Computed values

[transition-state theory on rev-vdW-DF2//r2SCAN+rVV10 (no better than guessing on published processes)] Mo(110) (bare) versus SiOCH, represented by methylated amorphous SiO2 with 2.8 Si–CH3 and 1.4 OH per nm², initial uptake of MoOCl4 with no inhibitor, gas-phase precursor at a pressure of 10 Pa (remark: this method missed its lab check on sticking probabilities; first steps on ideal surfaces, not a film's selectivity; one patch of a glass that a learned potential made; the slab may have a lower form; this approach missed its lab check on selectivity; uptake on Mo(110) may be too high): log10 of the uptake rate on Mo(110) over that on SiOCH (250 °C) = 4.6, log10 of the uptake rate on Mo(110) over that on SiOCH (400 °C) = 4.6, log10 of the uptake rate on Mo(110) over that on SiOCH (550 °C) = 4.6